Computed values

crystal	space group	case	method	result
TiWCr2N2	P4mm, tetragonal	(110) facet, 8.3 Å slab	OFR2	electronic DOS in a window of about ±0.2 eV centered on the Fermi energy 0.438 states/eV per atom
In4Sn5	C2/m, monoclinic	-	r²SCAN+SOC	electronic DOS in a window of about ±0.2 eV centered on the Fermi energy 0.444 states/eV per atom
InBi3Te4	I4/mmm, tetragonal	(100) facet, 9.6 Å slab	DFT (r2SCAN)	electronic DOS in a window of about ±0.2 eV centered on the Fermi energy 0.435 states/eV per atom
AuCu8	-	film, in (101) orientation,, thickness ≈ 10 Å, indexed as {311} in the underlying cubic cell, Mn substituted for the outermost Cu	DFT (PBEsol)	electronic DOS in a window of about ±0.2 eV centered on the Fermi energy 0.460 states/eV per atom; electron spin polarization in an energy window around EF -31.06 %; maximum atom-resolved spin moment 3.755 Bohr magnetons